Simulation summary

| Compound | Symmetry | Method | Formation enthalpy [eV per atom] |
|---|---|---|---|
| Mg2SnGeP4 | I-4 | r2SCAN | -0.40 |
| Tb2PdO4 | P2_1/c | r2SCAN | -2.94 |
| LuMnO3 | Pnma | r2SCAN+U | -3.00 |
| ZrMo3N4 | Pm-3m | PBEsol | -0.64 |
| Cr3N2 | R-3c | r2SCAN | -0.46 |
| Y2Ir9B6 | R-3m | r2SCAN | -0.64 |
| HgZnSe2 | R3m | r2SCAN+rVV10 | -0.50 |
| ThGeO4 | I41/amd | r2SCAN | -3.01 |